Simulation summary

With r²SCAN, we obtain for VNi4Ir (Cmcm) a magnetisation of 0.14 T and a spin polarisation at Fermi level of 7 %. Calculations on LaAuZnAl2 (I-4m2) with r²SCAN yield a plasma frequency of 5.39 eV, a rms Fermi velocity of 8.01 ×10⁵ m/s, a resistivity times mean free path of 14.0 ×10⁻¹⁶ Ω m², a lowest plasma frequency of 5.24 eV, a highest plasma frequency of 5.68 eV and a resistivity times mean free path along best axis of 12.2 ×10⁻¹⁶ Ω m². With r²SCAN+rVV10, we obtain for C14H9ClF2O2S (P-1) a nearest neighbours (C–H) of 1.08 Å, a nearest neighbours (C–C) of 1.33 Å, a nearest neighbours (C–F) of 1.35 Å, a nearest neighbours (O–S) of 1.44 Å and a nearest neighbours (C–Cl) of 1.73 Å. With r²SCAN shifted to the HSE06 gap, we obtain for Sr2(CN2)BrCl (Cm) a refractive index at 589 nm (along b) of 1.71, a refractive index at 589 nm (at 24° from c) of 1.72 and a refractive index at 589 nm (at 17° from a) of 1.98. With r²SCAN, we obtain for ScIrPtSn (F-43m) a nearest neighbours (Ir–Sn) of 2.82 Å, a nearest neighbours (Sc–Ir) of 2.82 Å and a nearest neighbours (Sc–Pt) of 2.82 Å. Calculations on C6H16F2N4O2 (P1) with r²SCAN+rVV10 yield an elastic constant (C24) of 0.6 GPa, an elastic constant (C25) of -0.8 GPa, an elastic constant (C26) of 0.7 GPa, an elastic constant (C34) of -0.3 GPa, an elastic constant (C35) of -5.3 GPa and an elastic constant (C36) of 0.6 GPa. Calculations on Mo3Cr3Ge2 (Pmm2) with r²SCAN yield an elastic constant (C44) of 90.4 GPa, an elastic constant (C55) of 103 GPa and an elastic constant (C66) of 98.2 GPa. With r²SCAN+U+rVV10, we obtain for Tl2MnFeCl6 (C2/m) a sizes of spin moments (with spin-orbit coupling, Mn) of 4.43 μB, a sizes of spin moments (with spin-orbit coupling, Fe) of 3.56 μB and a net spin moment (with spin-orbit coupling) of 1.00 μB per formula unit.